{"compound": "monoclinic HfO₂", "space_group": "P2₁/c", "system": "hydrogen–tungsten complex (Hᵢ–W_{Hf}), total spin moment of 1 μB in the -2 charge state and 0 μB in the -3 charge state", "method": "DD-r2SCAN", "remark": "such values missed their lab check", "vertical optical ionization energy, electron to the conduction band, initial charge state -3 [eV]": 1.76}
{"compound": "Si-I", "system": "tellurium–gallium complex (Te_{Si}–Ga_{Si}), total spin moment of 0 μB in the +1 charge state and 1 μB in the 0 charge state", "method": "HSE06 hybrid DFT", "remark": "depends on the cell's size; such energies were too low in their lab check", "vertical optical ionization energy, electron to the conduction band, initial charge state 0 [eV]": 0.08, "vertical emission energy for radiative hole capture at charge state 0 [eV]": 1.06, "vertical optical transition energy for hole ionization at q = +1 [eV]": 1.10}